Task: estimate the r2SCAN+U+rVV10 result for cubic PdMnCs2Br6 (#225).
Answer: magnetic moment 0.30 Bohr magnetons per atom

Task: estimate the r2SCAN+U result for orthorhombic TiFeRb2O4 (#36) (remark: the magnetic order is undecided).
Answer: magnetic moment 0.00 Bohr magnetons per atom

Task: estimate the r²SCAN result for trigonal Al3Rh2 (#164).
Answer: magnetic moment 0.00 Bohr magnetons per atom

Q: What does r²SCAN give for hexagonal SnPdZr (#186)?
A: The magnetic moment is 0.00 Bohr magnetons per atom.

Task: estimate the r²SCAN result for Sr3Nb4O12 (P4/mmm) (remark: the magnetic order is undecided).
Answer: magnetic moment 0.00 Bohr magnetons per atom

Q: What does r2SCAN+U+rVV10 give for orthorhombic MnBeF4 (#35)?
A: The magnetic moment is 0.00 Bohr magnetons per atom.

Task: estimate the HSE result for monoclinic Al2Mg2SrN4 (#8).
Answer: magnetic moment 0.00 Bohr magnetons per atom

Task: estimate the r²SCAN result for Dy2MgRh (Fm-3m) (remark: 4f moments left out).
Answer: magnetic moment 0.00 Bohr magnetons per atom

Task: estimate the r²SCAN result for trigonal Al3CuOs (#156).
Answer: magnetic moment 0.00 Bohr magnetons per atom

Q: What does r²SCAN give for orthorhombic NbCu3Te2Se2 (#35)?
A: The magnetic moment is 0.00 Bohr magnetons per atom.

Q: What does r²SCAN give for KNi3P2 (P-3m1)?
A: The magnetic moment is 0.00 Bohr magnetons per atom.

Q: What does GGA-PBE give for tetragonal Zn12Y (#139)?
A: The magnetic moment is 0.00 Bohr magnetons per atom.